Computed values

single Sb atom adsorbed on Mo(211) by transition-state theory on RPBE with r2SCAN+rVV10's prefactor (remark: the same calculation in r2SCAN+rVV10 missed its lab check on barriers) -> adatom hop rate per path along the easy diffusion direction at 25 °C 60000 s⁻¹, adatom hop rate per path along the easy diffusion direction at 100 °C 1.9e+06 s⁻¹, adatom hop rate per path along the easy diffusion direction at 250 °C 9.7e+07 s⁻¹, adatom hop rate per path along the easy diffusion direction at 400 °C 8.6e+08 s⁻¹